NbRhPt4 [Cmmm, orthorhombic] | r2SCAN | atomic volume 15 Å³ per atom
MnFe2Rh [I-4m2, tetragonal] | r2SCAN | atomic volume 13 Å³ per atom
Sr3Fe2TeO9 [P-3m1, trigonal] | r2SCAN+U | atomic volume 12 Å³ per atom
HfTiSbP [P-3m1, trigonal] | r2SCAN | atomic volume 19 Å³ per atom
YAg2InO4 [P-3m1, trigonal] | r2SCAN | atomic volume 16 Å³ per atom
Li2MnOF3 [P41] | r2SCAN+U | atomic volume 10 Å³ per atom
ZrFeIrIn [F-43m, cubic] | r2SCAN | atomic volume 17 Å³ per atom
C10H14GeN6O4 [C2/c, monoclinic] | r2SCAN+rVV10 | atomic volume 10 Å³ per atom
MgZrPd2Ag2In2 [P-4m2, tetragonal] | r2SCAN | atomic volume 18 Å³ per atom
La4RuPd [C2/c] | r2SCAN | atomic volume 29 Å³ per atom
AcAlNpO6 [P312, trigonal] | r2SCAN+U | atomic volume 15 Å³ per atom
TlHg2Cl4 [P1, triclinic] | r2SCAN+rVV10 | atomic volume 29 Å³ per atom
MgFeTeO6 [P312, trigonal] | r2SCAN+U | atomic volume 11 Å³ per atom
Sr6P2NSe [P21/c, monoclinic] | r2SCAN+rVV10 | atomic volume 29 Å³ per atom
CsMnPuF6 [P312] | r2SCAN+U | atomic volume 22 Å³ per atom
Pd3PtAg [C2/m] | r2SCAN | atomic volume 15 Å³ per atom